{"compound": "grain-boundary diffusion of Mg along the (10-12)[1-210] symmetric tilt boundary of hcp Ru", "method": "RPBE", "remark": "the same calculation in r2SCAN missed its lab check; may depend on the cell's width", "migration activation energy E_m of interstitial(cy) Mg parallel to [10-1-1] [eV]": 2.89}